DFT results

Crystal, Symmetry, Method, Permittivity at 633 nm (ε1), Permittivity at 633 nm (ε2)
GaAlO2, R-3m, r2SCAN meta-GGA, 12, 11
Sc6GeSi2Se3, C2/m, r2SCAN meta-GGA, 3.1, 13
Ca2Ir2InGe3 (calcium iridium indium germanide), Cm, r2SCAN meta-GGA, -0.66, 14
Sr3Au2As4 (strontium gold arsenide), C2/m, r²SCAN+rVV10, 8.9, 14
Nb-W-Cr-Mn compound NbWCrMn, F-43m, r2SCAN meta-GGA, -0.96, 43
La3Ir2Cu4, C2/m, r2SCAN meta-GGA, 3.6, 25
Zr-Cu-Ga compound Zr2Cu2Ga, Immm, r2SCAN meta-GGA, -6.7, 16
Mg-Ga compound Mg2Ga, Cmcm, r2SCAN meta-GGA, -36, 32
Mg8Sn2Bi, C2/m, r2SCAN meta-GGA, -15, 31
Sc3Ga2Ge3 (scandium gallium germanide), I4cm, r2SCAN meta-GGA, 1.5, 27
V6FeSi (vanadium iron silicide), Pm-3, r2SCAN meta-GGA, -6.1, 32
V-Co-Pd compound V2Co2Pd, P4/mbm, r2SCAN meta-GGA, 14, 37
Sc6PdSb2, P-62m, r2SCAN meta-GGA, 1.3, 11
Fe2CoPtN (iron cobalt platinum nitride), P4/mmm, r2SCAN meta-GGA, 2.1, 23
BaSrIrSi, R3m, r²SCAN+rVV10, -0.62, 12
Y2Sc3S4, P-3m1, r2SCAN meta-GGA, -5.7, 6.9
Ru2TaGe (ruthenium tantalum germanide), I4/mmm, r2SCAN meta-GGA, 25, 12
ErNiSi2 (erbium nickel silicide), Cmcm, r2SCAN meta-GGA, 5.7, 17
Ni-Pd-Bi compound Ni2PdBi4, C2/m, r2SCAN meta-GGA, -9.4, 21
CaScHf2N4 (calcium scandium hafnium nitride), Imma, r2SCAN meta-GGA, 1.2, 0.57
Y-Co-Sn compound YCoSn2, Immm, r2SCAN meta-GGA, 7.1, 18
SmRu3B2 (samarium ruthenium boride), P6/mmm, r2SCAN meta-GGA, -2.2, 15
SrCu3Sb2 (strontium copper antimonide), C2/m, r2SCAN meta-GGA, 8.2, 15
AlSnS2 (aluminum tin sulfide), P3m1, r²SCAN+rVV10, 0.35, 6.4